{"formula": "antipolar o-Hf0.5Zr0.5O2 (201) film (Pbca, freestanding, 8 cation layers thick)", "case": "6 H2O adsorbed on each side of the slab per 75 Å² cell, Hf and Zr on alternating planes, indexed to a 10.0 × 5.2 × 5.1 Å bulk cell", "xc": "r²SCAN+rVV10", "remark": "not checked against measurements; some molecules are loosely bound and turn easily; sensitive to the arrangement of H", "cation interlayer distance d_7,8, counted from the higher-vacuum-level face [Å]": 1.685}